Computed values

NiAgPd2In2 (P3m1), -2% biaxial strain in the (11-20) plane / DFT-PBEsol / DOS within ~0.2 eV of E_F 0.432 states/eV per atom / E_strain 9.868 meV per atom / half-trace of the in-plane stress tensor (compression negative) -5.241 GPa
NiAs-type NbS (#194), pressure: 2.5 GPa / BLYP / DOS within ~0.2 eV of E_F 0.752 states/eV per atom / ⟨v_F⟩ 4.722 10⁵ m/s
AgSn2Sb (R-3m), -0.5% biaxial strain in the (0001) plane / vdW-DF3-opt2 / DOS within ~0.2 eV of E_F 0.425 states/eV per atom / ⟨v_F⟩ 9.501 10⁵ m/s
tetragonal Al8Cu (#139) / r2SCAN+rVV10 / DOS within ~0.2 eV of E_F 0.305 states/eV per atom
tetragonal IrLaPdSb2 (#129), uniaxial [001] strain of -4.5% / DFT (r2SCAN) / DOS within ~0.2 eV of E_F 0.411 states/eV per atom / E_strain 13.04 meV per atom / uniaxial stress (tension positive) -3.995 GPa
tetragonal CuIn3Nd (#107) / DFT (r2SCAN) / DOS within ~0.2 eV of E_F 1.089 states/eV per atom / spin polarization near E_F 68.65 % / largest on-site spin moment 2.978 μB
tetragonal ordered Hf0.5Ti2.5Sn2 (#83) / r2SCAN-L / DOS within ~0.2 eV of E_F 0.907 states/eV per atom
tetragonal GdScSi (#139) / DFT-PBEsol / DOS within ~0.2 eV of E_F 0.836 states/eV per atom / spin polarization near E_F 14.60 % / largest on-site spin moment 6.992 μB
BaIr2Sn5 (Immm) / BEEF-vdW / DOS within ~0.2 eV of E_F 0.417 states/eV per atom
rhombohedral Ga4PdRu3 (#166) / DFT (r2SCAN) / DOS within ~0.2 eV of E_F 0.283 states/eV per atom
LaY2Co4Ga2 (C2/m) / DFT (r2SCAN) (remark: doubtful: the average over energy may be far from the value at the Fermi level itself, and can even change the other way) / DOS within ~0.2 eV of E_F 0.664 states/eV per atom
CoNiP (P4/nmm) / HSEsol (remark: doubtful: the average over energy may be far from the value at the Fermi level itself, and can even change the other way) / DOS within ~0.2 eV of E_F 0.075 states/eV per atom
orthorhombic CMoNTi3 (#38) / DFT-PBEsol / DOS within ~0.2 eV of E_F 0.524 states/eV per atom
tetragonal PdTa (#129) / MS-PBEl / DOS within ~0.2 eV of E_F 0.502 states/eV per atom / ⟨v_F⟩ 4.783 10⁵ m/s
Y3RhAgPdGa3 (P-6), -1.5% uniaxial strain along [11-20] / DFT-PBEsol / DOS within ~0.2 eV of E_F 0.799 states/eV per atom / E_strain 0.873 meV per atom / uniaxial stress (tension positive) -1.106 GPa
Ga3Sn2 (R-3m) / DFT (r2SCAN) / DOS within ~0.2 eV of E_F 0.418 states/eV per atom
orthorhombic LaPdSi2 (#63), (001) in-plane biaxial strain of +2.25% / hybrid DFT (HSE06) (remark: doubtful: the k-mesh, or the interpolation on it, may be too coarse) / DOS within ~0.2 eV of E_F 0.348 states/eV per atom
orthorhombic ordered ZrGa0.75Al0.25 (#25) / MS-B86bl / DOS within ~0.2 eV of E_F 0.635 states/eV per atom
rhombohedral Ag3Au2 (#166) / DFT-PBEsol / DOS within ~0.2 eV of E_F 0.268 states/eV per atom
hexagonal AlBiRu3Y (#187) / vdW-DF-C09 / DOS within ~0.2 eV of E_F 1.042 states/eV per atom / spin polarization near E_F -4.74 % / largest on-site spin moment 0.143 μB
double perovskite Ba2CuO6Os / DFT-PBEsol / DOS within ~0.2 eV of E_F 0.716 states/eV per atom / spin polarization near E_F 47.67 % / largest on-site spin moment 0.503 μB
BaSrZn2Sn2 (P-3m1), -2.4% biaxial strain in the (0001) plane, other dimensions held / DFT-PBEsol / DOS within ~0.2 eV of E_F 0.277 states/eV per atom / E_strain 13.78 meV per atom / half-trace of the in-plane stress tensor (compression negative) -3.275 GPa
TiV2C2 (Immm) / DFT (LDA) / DOS within ~0.2 eV of E_F 0.404 states/eV per atom
monoclinic HfS4Se2Ti2 (#8), pressure: 4 GPa / r2SCAN+D3(BJ) / DOS within ~0.2 eV of E_F 0.096 states/eV per atom
CdI2-type Te2V / rev-vdW-DF2 / DOS within ~0.2 eV of E_F 0.741 states/eV per atom / ⟨v_F⟩ 2.863 10⁵ m/s / spin polarization near E_F 6.47 % / largest on-site spin moment 0.787 μB / orbital magnetic moment μ_L of the most magnetic species -0.010 μB
Mn2Zr2CSi2 (I4/mmm) / HSEsol (remark: doubtful: the run may have ended in a false, metastable or unconverged electronic or spin state) / DOS within ~0.2 eV of E_F 0.391 states/eV per atom / spin polarization near E_F 4.82 % / largest on-site spin moment 1.556 μB
cubic InPt7 (#225) / DFT (LDA) (remark: doubtful) / DOS within ~0.2 eV of E_F 1.134 states/eV per atom
cubic Cs2F6Ir (#225) / AM05 / DOS within ~0.2 eV of E_F 0.918 states/eV per atom / spin polarization near E_F -97.86 % / largest on-site spin moment 0.697 μB
rhombohedral AlB4NP4 (#160), pressure: 20 GPa / DFT-PBEsol / DOS within ~0.2 eV of E_F 0.257 states/eV per atom
hexagonal CaSiZn (#194), (0001) in-plane biaxial strain of -2.25% / DFT (r2SCAN) / DOS within ~0.2 eV of E_F 0.263 states/eV per atom / E_strain 12.29 meV per atom / half-trace of the in-plane stress tensor (compression negative) -4.019 GPa
Pd6BiAs (R-3m), +1.5% uniaxial strain along [0001] / BLYP / DOS within ~0.2 eV of E_F 0.621 states/eV per atom
Ba2TcSe4 (I4/mmm), +1.2% biaxial strain in the (100) plane / DFT-PBEsol / DOS within ~0.2 eV of E_F 0.625 states/eV per atom / E_strain 1.901 meV per atom / half-trace of the in-plane stress tensor (compression negative) 1.020 GPa